Calculated properties

Crystal, System, Theory, Remark, ZPE correction to the forward barrier (H) [eV], Zero-point energy contribution to the forward reaction barrier for deuterium [eV], ZPE(transition state) − ZPE(final state) for hydrogen [eV], ZPVE correction to the reverse reaction barrier with D [eV], ΔZPE of reaction for H [eV], "Change in reaction energy due to zero-point energy, deuterated [eV]"
regular Al–O bond near the interface between amorphous InGaZn4O7 and amorphous Al2O3 on top of it, "1.3 Å into the amorphous Al2O3 from interface 2, total charge 0, reaction: Al-O + H2 → Al-H + H-O", DFT-r2SCAN, "one path at one site in one model; more than one step, with one saddle converged; only H's modes are counted, with one too many at the saddle; not checked against measurements", 0.135, 0.095, 0.014, 0.010, 0.121, 0.086
"threefold-coordinated Si with two O and one Si neighbours and an unpaired dangling bond, near the SiO2/Si(001) interface (model 2)", "0.9 Å into the amorphous SiO2 from interface 1, total charge 0, reaction: Si• + H2 → Si-H + H", DFT-r2SCAN, one path at one site in one model; the end is hardly a minimum; only H's modes are counted; the same calculation in HSE06 missed its lab check, -0.073, -0.051, -0.005, -0.004, -0.067, -0.047
oxygen vacancy near the a-SiO2/a-InGaZnO4 interface (model 2), "1.2 Å into the amorphous InGaZnO4 from interface 1, total charge 0, reaction: the O vacancy + H2 → 2 H on its cations", DFT-r2SCAN, "one path at one site in one model; the products have a lower arrangement; only H's modes are counted, with one too many at the saddle; not checked against measurements", -0.060, -0.043, -0.067, -0.047, 0.007, 0.005
Ga DB (As_2O back-bonded) near Al2O3/In0.5Ga0.5As(001) with cation termination, "0.5 Å into the In0.5Ga0.5As from interface 2, the lower cation-terminated (001) face of In0.5Ga0.5As against Al2O3, total charge +1, reaction: Ga-H + H in a bond of the channel → bare Ga + H2", DFT-r2SCAN, one path at one site in one model; the bonds that change differ from those named; only H's modes are counted; not checked against measurements, -0.043, -0.031, -0.031, -0.022, -0.012, -0.008
regular Hf–O bond near the interface between amorphous InGaZn4O7 and amorphous HfO2 on top of it, "0.9 Å into the amorphous HfO2 from interface 1, total charge 0, reaction: Hf-O + H2 → Hf-H + H-O", DFT-r2SCAN, "one path at one site in one model; an end point may not be fully relaxed; more than one step, with one saddle converged; the path dips below its start; only H's modes are counted; not checked against measurements", -0.100, -0.071, -0.107, -0.076, 0.007, 0.005
an O vacancy near the interface of amorphous HfO2 on amorphous InGaZnO4, "0.5 Å into the amorphous InGaZnO4 from interface 2, total charge +1, reaction: H in the O vacancy → the vacancy + H on a nearby anion", DFT-r2SCAN, one path at one site in one model; the products have a lower arrangement; only H's modes are counted; not checked against measurements, -0.042, -0.030, -0.157, -0.111, 0.115, 0.081